Simulation summary

Calculations on the reaction Hf(NMe2)4 → Hf(NMe2)3* + NMe2* (Hf(NMe2)4 = tetrakis(dimethylamido)hafnium) at a full inhibitor layer of pyrrole (bound by pyrrole → C4H4N* + ½ H2; 4.0 per nm²) on bare Cu(111) (1.48 nm² cell, gas at 10 Pa) with transition-state theory on optB88-vdW//r2SCAN+rVV10 (remark: not checked against measurements; the inhibitors move aside, over an unknown barrier; the product can fall back, so it assumes a further step that takes 1 s; with estimated vibrations) yield a log10 of the net rate per site in s⁻¹, ignoring competing reactions (150 °C) of -6.9, a log10 of the net rate per site in s⁻¹, ignoring competing reactions (250 °C) of -9.1 and a log10 of the net rate per site in s⁻¹, ignoring competing reactions (350 °C) of -10.6. Calculations on a surface Co atom (bonded to 7 Si, and to Zr of the adsorbate; 0.4 Å below the adsorbate-free surface's top heavy atom) beside intact adsorbed ZrCl4 on clean Si-Co-Si trilayer-terminated CoSi2(111) (at a coverage of 0.91/nm²) with PBEsol ΔSCF on r2SCAN+rVV10 geometries (remark: its lab check passed, but had no case like this; its calibration, in a metal, may not carry over; at best metastable, as a reacted form is lower) yield a core-level Co 2p3/2 binding energy (from the Fermi level, calibrated to one measured line) of 778.73 eV. Calculations on the point defect Cr_Ga in monoclinic IGZO (P2/m) (Ga and Zn ordered in rows, charge 0, spin 3/2, about Cs symmetry, nucleus: In with 6 O at 2.15 to 2.21 Å, 3.63 Å from the atom with the most spin, mean of 2 alike) with hybrid DFT (HSE06) (remark: the sign means little, as η is near 1) yield a quadrupole coupling eQVzz/h of ¹¹⁵In of 152 MHz and a field-gradient asymmetry η of 0.91. Calculations on an F atom (bonded to 2 W of the surface) of reacted SiF4 (split into F3Si (on W) and F (on W)) on W(110) (clean surface) (at a coverage of 0.88/nm²) with RPBE ΔSCF on r2SCAN+rVV10 geometries (remark: not checked against measurements; other products may be lower) yield a core-level F 1s binding-energy shift (relative to F bonded to Si in gaseous SiF4, after adding the adsorbate-free surface's work function) of -5.45 eV. With ωB97M-V/SMD//B3LYP-D4 with no outer waters, we obtain for the aqueous conversion of [Hg(H2O)6]²⁺ (octahedral, singlet) to [Hg(H2O)5]²⁺ (trigonal bipyramidal, singlet) (any H2O consumed or released counted as liquid water) (remark: not checked against measurements) a standard Gibbs energy change at 25 °C of 6.7 kJ/mol. Calculations on interstitial H next to interstitial H in 3C-SiC (F-43m) (in its lowest form at each charge) with hybrid DFT (HSE06) (remark: the pair may not be bound; it may have changed its form; not checked against measurements) yield a change in formation energy at -2% biaxial strain in the (001) plane in the most favourable orientation (charge +2, Fermi level at the valence band top) of 305 meV. Calculations on a surface O atom (bonded to Si, and to Al of the adsorbate; 0.3 Å below the adsorbate-free surface's top heavy atom) beside the adsorbed product of the step O-SiMe3* + AlMe3 → O-AlMe2* + SiMe4 (earlier: SiMe3(NMe2) binds at O-H and loses NMe2 as HNMe2) on α-cristobalite SiO2(101) slab with single (Q3) silanols at a coverage of 4.9 nm⁻² (at a coverage of 0.61/nm²) with r2SCAN+rVV10 (remark: the product may have lower forms) yield a bond length O-Si of 1.59 Å and a bond length O-Al (to the adsorbate) of 1.75 Å. Calculations on an As dangling bond (backed by one As, one Ga and one In) with added OH near the interface of Al2O3 on As-terminated In0.5Ga0.5As(001) (0.9 Å beneath the top (001) surface of In0.5Ga0.5As, As-terminated, in contact with Al2O3, interface 1) with hybrid DFT (HSE06) (remark: one site in one model; the site was built around H, so may be tight; a lower structure may be missing; the passivant doesn't stay bonded at the defect; the defect moves or rebonds away from this site; not checked against measurements) yield a passivation reaction energy (negative if exothermic) exchanging atoms with O2 molecules and H2 molecules (Fermi level at mid-gap of In0.5Ga0.5As) of -3.34 eV and a passivation reaction energy (negative if exothermic) from H2O, releasing 1/2 H2 (Fermi level at mid-gap of In0.5Ga0.5As) of -0.72 eV. With DFT (r2SCAN), we obtain for an O atom (bonded to 3 In and 1 Ga; 3.09 Å from the defect) at an O vacancy holding one H (charge +1; as H on metal; the missing O was bonded to 3 In; nearest metals In at 2.1 Å, In at 2.1 Å, In at 2.1 Å, Ga at 3.5 Å and In at 3.8 Å) in non-crystalline In–Ga–Zn oxide with [In]:[Ga]:[Zn] = 3:1:1 (remark: not checked against measurements; a learned potential made the glass; without the cell's charged background, about 0.2 eV higher per unit of positive charge; with the core hole its sign may differ) an initial-state O 1s binding-energy shift (relative to its element's mean in the defect-free film) of 0.52 eV and an initial-state O 1s binding-energy shift (relative to the same atom without the defect) of 0.22 eV. With DD-PBE0 on HSE06 geometries, we obtain for Ca on In's site in bixbyite In2O3 (Ia-3) (charge 0, spin 1/2, on the In site with 6 O at a mean 2.18 Å, about C1 symmetry, nucleus: In with 6 O at 2.13 to 2.29 Å, 4.83 Å from the atom with the most spin) (remark: a lower, rearranged state exists; the isotropic part lacks core polarization) an isotropic ¹¹⁵In hyperfine coupling a of -46.7 MHz and an axial ¹¹⁵In hyperfine coupling b (A∥ = a + 2b) of 1.34 MHz. Calculations on one triplet O2 molecule in hydrogenated a-SiCN containing 21 atom % H (Si46N32C26H28 supercell) (at the bottleneck of one simulation cell, in a ring of 11 Si, 7 C and 4 N atoms, centered 1.83 Å from the nearest atom of the unperturbed glass, shortest contact O–H 1.95 Å) with rev-vdW-DF2 on r2SCAN+rVV10 geometries (remark: not checked against measurements; the glass is a bond-switching model; the search can miss sites where the gas takes an electron or reacts; for the intact gas, which may also react with the glass) yield a barrier to permeation (highest point of the easiest path through the glass, relative to the free gas) of 0.45 eV and a barrier to diffusion (highest point of the easiest path through the glass, relative to the lowest site) of 0.72 eV. Calculations on a Cl atom (in Cl3Si; bonded to Si, and to 2 Mo of the surface) of the adsorbed product of the step SiCl4 → SiCl3* + Cl* on Mo(110) (clean surface) (at a coverage of 0.89/nm²) with r2SCAN ΔSCF on r2SCAN+rVV10 geometries (remark: its lab check passed, but had no case like this; the product may have lower forms) yield a core-level Cl 2p3/2 binding energy (from the Fermi level, calibrated to one measured line) of 199.45 eV. Calculations on the gas-phase dissociation IrCp(OH2)⁻ (in loosely held pieces) → Ir(OH2)⁻ (as loosely held pieces) + Cp with ωB97M-V//ωB97X-D3(BJ) (remark: not checked against measurements) yield a dissociation energy at 0 K of 2.53 eV. Calculations on the point defect B_i in zinc-blende Si0.5Ge0.5 (F-43m) (ordered compound, not a random alloy, M_tot(q = 0) = 1 μB, M_tot(q = -1) = 0 μB, q = 0 in a local, not global, energy minimum) with hybrid DFT (HSE06) (remark: one charge is never the lowest (negative U); such values missed their lab check) yield a relaxation energy (charge 0, from the geometry of charge -1) of 0.24 eV, a Huang Rhys factor (charge 0, from the geometry of charge -1) of 21, an effective phonon energy (charge 0, along the 0/-1 configuration coordinate) of 12 meV, a relaxation energy (charge -1, from the geometry of charge 0) of 0.33 eV, a Huang Rhys factor (charge -1, from the geometry of charge 0) of 25 and an effective phonon energy (charge -1, along the 0/-1 configuration coordinate) of 13 meV. Calculations on the dissociation of an isolated IrF(CO) molecule into Ir(CO) and F⁻ upon capture of a free electron with B2GP-PLYP-D3(BJ)//ωB97X-D3(BJ) (remark: not checked against measurements) yield a thermochemical threshold energy at 0 K of 0.67 eV. Calculations on the (110) face of rhodium with one nitrogen atom incorporated substitutionally in its first atomic layer (N displaced from the lattice site after relaxation) with rev-vdW-DF2 (remark: metastable, as the impurity lies lower away from the site) yield a height of N above the clean surface's top atoms of 0.12 Å, a displacement of N from the lattice site of 2.12 Å, a distance from N to the nearest Rh of 1.86 Å, a Bader charge of N of -0.65 e and a largest displacement of a host atom of 0.22 Å. With DFT (r2SCAN), we obtain for tetragonal CaCu2P2 (I4/mmm) (geometry optimized at the r²SCAN level) a mean Fermi velocity of 5.07 ×10⁵ m/s. Calculations on the reaction Cu(hfac)(vtms)(g) + 3 Al(CH3)3(g) → CuAl2(s) + Al(hfac)(CH3)2(g) + vtms(g) + 7/3 CH3CCH(g) + 35/6 H2(g) (hfac: hexafluoroacetylacetonate, vtms: vinyltrimethylsilane, SiC5H12) with ωB97M(2) with measured sublimation enthalpies and rev-vdW-DF2's formation energy of the solid (remark: the same calculation in ωB97M-V missed its lab check) yield a reaction enthalpy at 298 K of 4.06 eV. With RPBE on rescaled r2SCAN geometries, we obtain for a self-supporting film (orientation (001), thickness 0.43 nm) of orthorhombic titanium disilicide (Fddd) (slab of 2 atomic planes at 300 K, current flow parallel to [100], indexed with a shortest and c longest) (remark: not checked against measurements) a ballistic conductance per width (Fermi level shifted by -0.2 eV) of 3.66 G₀/nm, a ballistic conductance per width (Fermi level shifted by -0.1 eV) of 4.19 G₀/nm, a ballistic conductance per width (Fermi level shifted by +0.1 eV) of 4.38 G₀/nm and a ballistic conductance per width (Fermi level shifted by +0.2 eV) of 4.28 G₀/nm. Calculations on the TeF3 + O channel of gas-phase TeOF3 dissociation with CCSD(T)//ωB97X-D3(BJ) (remark: not checked against measurements) yield a bond dissociation energy at 0 K of 2.99 eV. Calculations on the etch step (*Si)2(*SiH)SiF + HF(g) + H2O(g) → (*Si)2SiF2 + *SiH2 + H2O(g) (HF breaking the Si-Si dimer bond, with H2O as the proton's relay; doped with As; As in place of a subsurface Si, two bonds from the site) on Si(100)-(2×1), with one H on each dimer atom (1.18 nm² cell) with r2SCAN+rVV10 (remark: a state is metallic, and so sensitive to the k-mesh; the saddle covers only part of the step) yield a lower bound on the transition state's imaginary frequency of 394 cm-1. Calculations on the gas-phase reaction HCl + SiH(NH2)3 → H2 + SiCl(NH2)3 (second reactant: a molecular model of a hydride on nitride; surface modeled: silicon nitride) with ωB97M-V//ωB97X-D3(BJ) (remark: not checked against measurements) yield an activation enthalpy at 298 K (from separated reactants, singlet path) of 86.6 kJ/mol. With DFT (LDA), we obtain for polar orthorhombic (Pca21) HfO2 with Sc on 9.38% of the cation sites and P on 9.38% of the cation sites (stress-free, one quasi-random Hf26Sc3P3O64 cell, single domain, axis 1 the long one and 3 along the polarization as counted from fluorite) (remark: not checked against measurements; functionals disagree widely) a piezoelectric constant d33 of 1.0 pm/V and a piezoelectric constant d33,f of a clamped film (along c) of -0.92 pm/V. With RPBE, we obtain for interstitial O in Cu3Al (Pmmn) (with the a axis shorter than b) (remark: not checked against measurements) a formation energy relative to that of O's most stable site (extreme Cu-rich limit, where a native defect costs no energy) of 0.00 eV, a formation energy relative to that of O's most stable site (extreme Al-rich limit, where a native defect costs no energy) of 0.14 eV and a formation energy relative to that of O's most stable site (chemical potentials midway between their two extremes) of 0.06 eV.